Calculated properties

V_O near the interfaces of a Hf$_{0.5}$Zr$_{0.5}$O$_2$/SiO$_2$ bilayer on Si(001), 0.1 Å into the amorphous SiO2 from interface 2, the first interface of SiO2 with Hf0.5Zr0.5O2, at a site bonded to 1 Hf + 1 Si + 1 Zr / DFT-r2SCAN (remark: one site in one model; shallow levels aren't counted) / equilibrium trap charge state with E$_F$ at E$_v$ of Si: 2 e / stable defect charge at the n-type limit of the Si gap (E$_F$ = E$_{CBM}$): 0.00 e
the gas-phase addition MoO2(acac)2 + HI → MoO(acac)2(OH)I, acac: acetylacetonate / ωB97M-V//ωB97X-D3(BJ) / Eckart transmission coefficient for the highest-energy transition state at 100 °C: 1 / Eckart transmission coefficient for the highest-energy transition state at 200 °C: 1 / Eckart transmission coefficient for the highest-energy transition state at 300 °C: 1 / Eckart transmission coefficient for the highest-energy transition state at 400 °C: 1
bare GaP (110) surface, reaction SbH3(g) → SbH2* + H* (dissociative adsorption; SbH2 goes to the Ga atom and H to the P atom) at two bonded surface atoms (bare Ga and bare P), in-plane supercell area of 1.25 nm² / transition-state theory on HSE06-D3(BJ)//r2SCAN+rVV10 (remark: r2SCAN+rVV10 missed its lab check on barriers) / log10 of the reaction rate per free site (s⁻¹) from the gas phase at 1 Torr and 400 °C: 1.4 / log10 of the reaction rate per free site (s⁻¹) from the gas phase at 1 Torr and 550 °C: 1.7 / log10 of the reaction rate per free site (s⁻¹) from the gas phase at 1 Torr and 700 °C: 1.9 / base-10 logarithm of the forward reaction rate constant (s⁻¹) from the adsorbed complex at 400 °C: 5.4 / base-10 logarithm of the forward reaction rate constant (s⁻¹) from the adsorbed complex at 550 °C: 6.8 / base-10 logarithm of the forward reaction rate constant (s⁻¹) from the adsorbed complex at 700 °C: 7.8
gaseous InCl2(dmp), name: dichloro(3-dimethylaminopropyl)indium / G0W0@ωB97X-D3(BJ)//ωB97X-D3(BJ) (remark: not checked against measurements) / BE of occupied level 20 (levels counted from the highest, degeneracies grouped): 23.9 eV / BE of occupied level 21 (levels counted from the highest, degeneracies grouped): 24.3 eV / BE of occupied level 22 (levels counted from the highest, degeneracies grouped): 24.4 eV / BE of occupied level 23 (levels counted from the highest, degeneracies grouped): 24.6 eV / BE of occupied level 24 (levels counted from the highest, degeneracies grouped): 24.8 eV / BE of occupied level 25 (levels counted from the highest, degeneracies grouped): 25.5 eV